Computed values

Q: What does transition-state theory with Eckart tunneling on ωB97M-V//ωB97X-D3(BJ) (ωB97X-V for some structures) give for the gas-phase protolysis Ni(acac)2 + HCl → Ni(acac)Cl + Hacac (Hacac: acetylacetone (enol), acac: acetylacetonate) (remark: this method missed its lab check on rates; a ground state's spin is unsure; overstated, as the saddle lies below the reactants)?
A: The log₁₀ of the rate coefficient in cm³ molecule⁻¹ s⁻¹ at 100 °C in the high-pressure limit is -11.6, the log₁₀ of the rate coefficient in cm³ molecule⁻¹ s⁻¹ at 200 °C in the high-pressure limit is -11.9, the log₁₀ of the rate coefficient in cm³ molecule⁻¹ s⁻¹ at 300 °C in the high-pressure limit is -12.1 and the log₁₀ of the rate coefficient in cm³ molecule⁻¹ s⁻¹ at 400 °C in the high-pressure limit is -12.2.

Task: estimate the scalar-relativistic LDA result for a neutral B atom interacting with a neutral Rh atom in vacuum (lowest state identified, atoms colliding head-on, vs. initial relative kinetic energy) (remark: not checked against measurements).
Answer: minimum interatomic separation R_min in a collision at 1000 eV 0.3817 Å and minimum interatomic separation R_min in a collision at 3000 eV 0.2425 Å

Task: estimate the ωB97X-D3(BJ) result for gaseous CHClBr2⁺ (doublet, rearranged, cation of: dibromochloromethane).
Answer: Hirshfeld ρs(Cl) 0.00 and Hirshfeld Nα − Nβ for each Br atom 0.49

Task: estimate the PBE0-D3(BJ)/SMD//B3LYP-D4 result for the aqueous cleavage of the Si-O bond of Si(OH)3-OHf(OH)3 (a cluster model of a silicate of Hf) by HF (3 further explicit waters, etchant at 1 mol/L, associative path) (remark: this method missed its lab check; includes the metal's uptake of water; the metal may hold too few waters; forms with a further bridge, which can be much lower, were left out).
Answer: G_rel of the reactant complex (RC) at 25 °C, with the infinitely separated reactants set to zero -48.6 kJ/mol, first transition-state free energy referenced to the reactants at infinite separation (silicon–fluorine bond formation, 25 °C) -1.8 kJ/mol, Gibbs energy change from the separated reactants to the first intermediate (adduct) at 25 °C -10.2 kJ/mol, G_rel of the 2nd TS (2 H transfers, T = 25 °C, zero at isolated reactants) 13.2 kJ/mol, G(INT2, adduct) − G(separated reactants) at 25 °C -24.1 kJ/mol and G(TS3, Si-O breaking) − ΣG(isolated reactants) at 25 °C 5.7 kJ/mol

Task: estimate the DFT (LDA) result for CaHfO3 perovskite (+3% biaxially strained (001) film, P21/m structure, pseudo-cubic axes a ≤ b, single-domain fixed-strain response at 0 K) (remark: not checked against measurements).
Answer: orientationally averaged static dielectric constant 62.9, zero-frequency dielectric constant for E ⊥ film plane 21.7, static κ along the a axis 43.0, b-axis static dielectric constant 124 and static permittivity εc 21.6

Q: What does r2SCAN+rVV10 give for a Pca2_1 ZrO2 (010) slab in vacuum (6 cation layers) (P ∥ c, 1 × (O → NH) per face, 27 Å² cell) (remark: not checked against measurements)?
A: The layer-averaged cation Bader charge (cation layer 1 from the surface, mean of top and bottom) is 2.57 e, the layer-averaged cation Bader charge (cation layer 2 from the surface, mean of top and bottom) is 2.67 e and the layer-averaged cation Bader charge (cation layer 3 from the surface, mean of top and bottom) is 2.68 e.

Q: What does RPBE//rev-vdW-DF2 give for the surface step CH2CHCH* + O* → CHCHCH* + OH* on the (110) face of molybdenum?
A: The transition-state energy relative to the separately adsorbed reactants is 1.38 eV.

Task: estimate the DD-r2SCAN result for an interstitial gold atom in low quartz (silica) (total magnetization (μB): 1 for q = 0, 0 for q = -1, metastable minimum for q = 0) (remark: one charge is never the lowest (negative U)).
Answer: acceptor ionization energy (−/0) 4.88 eV and Ec − ε(−/0) 5.70 eV

Q: What does transition-state theory on PBEsol with r2SCAN+rVV10's prefactor give for an isolated Ag adatom at a close-packed step edge of W(110) (remark: the same calculation in r2SCAN+rVV10 missed its lab check on barriers)?
A: The edge-diffusion jump rate per path along the base of the step at 25 °C is 1.1e+08 s⁻¹, the edge-diffusion jump rate per path along the base of the step at 100 °C is 7.3e+08 s⁻¹, the edge-diffusion jump rate per path along the base of the step at 250 °C is 6.1e+09 s⁻¹ and the edge-diffusion jump rate per path along the base of the step at 400 °C is 2e+10 s⁻¹.

Task: estimate the r2SCAN on r2SCAN+rVV10 geometries result for a surface Al atom (bonded to 5 O; 1.5 Å below the adsorbate-free surface's top heavy atom) beside intact adsorbed hexafluoroacetylacetone (enol) on clean α-Al2O3(0001) (adsorbed at a surface density of 0.73 × 10¹⁴ per cm²) (remark: at best metastable, as a reacted form is lower; a bond of the surface opens).
Answer: ground-state QTAIM charge of Al 2.51 e and Al Bader charge (core-hole state, incl. hole charge) 2.96 e

Task: estimate the DFT (LDA) result for antipolar orthorhombic (Pbca) Hf0.5Zr0.5O2 doped with 6.25 cat.% Ti (epitaxially strained to the (001) plane of the polar phase at +3% biaxial strain, in its own lowest-energy orientation, single Hf15Zr15Ti2O64 SQS) (remark: not checked against measurements).
Answer: ΔE vs. polar Pca21 film -21.6 meV per formula unit

Task: estimate the DD-PBE0 result for an O vacancy holding two H in amorphous InGaZnO4 of low density (4.75 g/cm³) (mean over sites) (remark: a learned potential made the glass; not checked against measurements; a larger cell would probably lower r2SCAN's barrier at some sites).
Answer: lowest single-step Ea (2 M–H → H2, q = 0) 1.45 eV and minimum elementary-step reaction barrier from two metal-coordinated H to one metal-coordinated H plus a hydroxyl (defect charge 0) 1.51 eV

Task: estimate the CCSD(T)//ωB97X-D3(BJ) result for the electron-induced ion-pair dissociation of gaseous W(CO)(N2) into CO⁺ and W(N2)⁻ (remark: not checked against measurements; a ground state's spin is unsure).
Answer: thermodynamic threshold energy at 0 K 14.13 eV

Task: estimate the HISS result for V_O–2F complex near the interface of a-HfO2 on a-In2O3 (2.4 Å into the a-In2O3 from interface 1) (remark: one site in one model; shallow levels aren't counted).
Answer: thermodynamically stable charge state for all Fermi levels in the gap of amorphous In2O3 0.00 e

Q: What does rev-vdW-DF2 give for the decomposition of adsorbed Al(CH3CH(CH2)CH3)(Me-amd) to adsorbed Al(Me-amd) and adsorbed CH3CH(CH2)CH3 on the Al/Rh-terminated (110) surface of RhAl (Me-amd: N,N'-dimethylacetamidinate) (remark: this method missed its lab check)?
A: The activation energy from the adsorbed reactant is 0.59 eV.

Task: estimate the RPBE result for H at the Σ3 symmetric tilt boundary with (112) boundary plane and [1-10] tilt axis in fcc Ir (A = 0.72 nm² per solute) (remark: the same calculation in r2SCAN missed its lab check).
Answer: energy change on moving the solute from an interstitial site in bulk Ir to the most stable segregation site -0.62 eV

Q: What does r2SCAN+rVV10 give for wurtzite AlN co-doped with Mg (16.7% of cation sites) and Si (16.7% of cation sites) ((0001) film, -1% biaxial strain, one Al32Mg8Si8N48 SQS, single-domain)?
A: The piezoelectric tensor component e33 at fixed internal coordinates is -0.46 C m⁻², the internal-strain contribution to the piezoelectric constant e33 is 1.72 C m⁻² and the clamped-ion elastic constant C33 is 487 GPa.

Task: estimate the optB88-vdW//rev-vdW-DF2 result for the reaction SiH3CH3* → SiH2CH3* + H* on Si-terminated NbSi2(10-12) (remark: not checked against measurements).
Answer: reaction energy relative to isolated adsorbed species, without coadsorbate interactions -0.60 eV

Task: estimate the transition-state theory on rev-vdW-DF2//r2SCAN+rVV10 result for the reaction aniline → NHPh* + H* (by N-H scission) on bare Pt(111) (1.07 nm² cell, gas at 10 Pa) (remark: this method missed its lab check on sticking probabilities; its electronic state is in doubt).
Answer: Arrhenius activation energy for reaction from the adsorbed state (250 °C) 0.87 eV, decadic logarithm of the rate coefficient in s⁻¹ for reaction out of the adsorbed state at 250 °C 4.1, log10 of the rate constant of the reverse reaction in s⁻¹ at 250 °C 9.7 and log10 γ (γ = reaction probability per collision) at 250 °C 0.0

Task: estimate the RPBE//rev-vdW-DF2 result for bond scission in CH3NCH* to give CH3N* and CH* on ZrSi2(021) with Si termination (axis convention c < a < b).
Answer: activation energy from the adsorbed reactant 1.13 eV

Task: estimate the r2SCAN with HSE06 band edges result for interstitial Ti in HfZrO4 (Cmmm) (remark: a lower state may be missing; less sure for a partly filled d or f shell; the carriers may be the host's own; a charge may not be stable; the host's gap may be too narrow).
Answer: ε(2−/−) − Ev 4.95 eV and Ec − ε(2−/−) 0.35 eV

Q: What does hybrid DFT (HSE06) give for a vacancy of Ca in CaF2 (Fm-3m) (in its lowest form at each charge) (remark: not checked against measurements)?
A: The charge-state -1 relaxation volume, Fermi level pinned to the valence band edge is 11.7 Å³ and the relaxation volume for q = -1, EF at the CBM is -0.5 Å³.

Q: What does PBEsol on rescaled r2SCAN geometries give for a self-supporting film (orientation (111), thickness 0.78 nm) of RuAl (ruthenium aluminide) (Pm-3m) (9 atomic planes, Al termination on each side, ordered H adsorption on the top surface at 6.5 atoms nm⁻², [1-21] transport at 300 K) (remark: not checked against measurements)?
A: The ballistic conductance per unit width is 5.95 G₀/nm, the ballistic electrical conductance divided by cross-section area is 0.596 ×10¹⁵ S/m², the ratio of ballistic conductance per cross-sectional area to that of the bulk is 0.434, the fraction of bulk conductivity at the same constant scattering time is 0.245 and the ballistic conductance ratio G/G_clean (same crystallographic direction) is 1.11.

Q: What does DFT (r2SCAN) give for an H atom (of a hydroxyl; nearest O at 0.987 and 1.84 Å; its O has In at 2.27 Å (which has 6 O), In at 2.27 Å (5 O), In at 2.40 Å (5 O)) at an O vacancy holding two H (charge +2; as one H on metal and a hydroxyl; the missing O was bonded to 3 In; nearest metals In at 1.9 Å, In at 2.1 Å, In at 2.3 Å, In at 3.1 Å and Ga at 3.3 Å) in amorphous indium gallium zinc oxide with an atomic ratio of In:Ga:Zn = 2:1:1 (remark: such values missed their lab check, which had only other elements; a learned potential made the glass)?
A: The ²H C_Q is 0.226 MHz and the asymmetry ηQ of the quadrupole coupling tensor is 0.07.